Simulation summary

WC predicts that TiBiRu2O6 in R3 has a net spin moment of 0.00 μB per atom.